First-principles data

Q: What does HSE06+BSE give for zinc-blende GaN (space group F-43m)?
A: The refractive index at 589 nm including excitonic effects is 2.555.
In experiments on it, the refractive index is 2.3 (sphalerite, 298 K, average between LO phonon and gap (n infinity)).

Q: What does HSE06+BSE give for BaAl2Ga2O7 (space group P63/m) (at 4.5 GPa)?
A: The refractive index at 589 nm including excitonic effects is 1.820.